Computed values

Ti3Zn (space group I4/mmm) was studied in DFT-PBEsol, where its volume equals 15.5 Å³ per atom.
Within rVV10, ordered Ge₀.₅Sn₀.₅S₀.₅Se₀.₅ (space group #25) is found to have a volume of 24.9 Å³ per atom.
TaMoCo5Ni (space group P4/mmm) was studied in DFT (r2SCAN), where its formation energy equals 0.00 eV per atom.
Within MS1, lutetium sesquisulfide (space group #166) ((0001) plane strained biaxially by +1%) is found to have a hole mass (harmonic mean over directions) of 0.867 m_e.
Within WC, Mn3Fe2Co (space group Pm) (remark: doubtful: it includes the strain energy of another functional's geometry) is found to have a formation energy of 0.10 eV per atom.
Au8Li (space group I4/mmm) (on the lattice of Pt8Li) was studied in r²SCAN+rVV10, where its calculated band gap equals 0.00 eV.
Within hybrid DFT (HSE06), BeCdGe₂As₄ (space group #82) is found to have a calculated smallest direct gap of 1.111 eV.
Within PBEsol+DMFT, Ti₅CoZn₄ (space group #123) is found to have a largest lasting moment of a d shell in the paramagnet of 0.449 μB, a largest instantaneous moment of a d shell of 1.746 μB and a mass enhancement of the quasiparticles of 1.376.
Within hybrid DFT (HSE06), CaZrSi2O7 (space group C2) is found to have a calculated band gap of 6.63 eV.
Within hybrid DFT (HSE06), VSn₂O₆ (space group #136) (remark: not the ground state) is found to have a calculated band gap of 2.99 eV.
BaCuTiH₆ (space group #216) (in the unit cell of SrCuTiH₆) was studied in DFT-PBEsol, where its mean distance to the nearest neighbour equals 1.895 Å and its mean distance from the Ba site to its 12 nearest neighbours equals 2.618 Å.
Sc₆ZnAl₅ (space group #65) was studied in DFT-PBEsol, where its volume equals 18.7 Å³ per atom.
Sr₂PtH₄ (space group #139) was studied in SevenNet-l3i5+D3(BJ) (machine-learned potential), where its bulk modulus equals 42 GPa.
BaCu₂P₂ (space group #129) was studied in LDA+SOC, where its density of states within about 0.2 eV of the Fermi level equals 0.385 states/eV per atom.
Within TASK, palmierite-type Ba₃Nb₂O₈ (remark: doubtful) is found to have a mean electron effective mass of 1.55 electron masses.
Within rev-vdW-DF2, W₃VS₇Te (space group #156) (NM calculation) is found to have a density of states within about 0.4 eV of the Fermi level of 0.260 states/eV per atom and an energy relative to the ferromagnetic start of 44.67 meV per V atom.
Within hybrid DFT (HSE06), PbSnMgSe₃ (space group #11) is found to have a volume of 30.1 Å³ per atom.
Within DFT-PBEsol, Nb₂Mg (space group #139) is found to have an elastic constant C13 of 60.80 GPa, an elastic constant C33 of 95.57 GPa, an elastic constant C44 of 47.57 GPa, a Poisson's ratio (Hill average) of 0.296, a longitudinal speed of sound in a polycrystal of 4.976 km/s and a transverse speed of sound in a polycrystal of 2.680 km/s.
bcc metallic silver (+3.6% uniaxial deformation along [001]) was studied in DFT-PBEsol (remark: doubtful), where its energy relative to the unstrained cell equals -5.509 meV/atom.
Within PET-OMat-S (machine-learned potential), V₃Ru₄Zn (space group #166) is found to have a lowest optical phonon at the zone centre (negative if imaginary) of 127.0 cm⁻¹.
Within DFT-PBEsol, Pd₂Pt₃Ni₂ (space group #107) is found to have a density of 15.95 g/cm³, a mean distance to the nearest neighbour of 2.591 Å, a lattice constant a of 2.721 Å, a lattice constant c of 25.75 Å and a mean distance from the Pd site to its 12 nearest neighbours of 2.723 Å.
Within PET-MAD-S 1.6 (machine-learned potential), Au₂CuZrTe₄ (space group #121) is found to have a volume of 30.2 Å³ per atom.
Pd₃C (space group #182) was studied in rSCAN, where its formation energy equals 0.16 eV per atom.
Within r²SCAN+rVV10, RhCo3Ag2 (space group Amm2) is found to have a density of states within about 0.2 eV of the Fermi level of 0.621 states/eV per atom, a spin polarisation near the Fermi level of -48.53 % and a largest spin moment on one atom of 2.135 μB.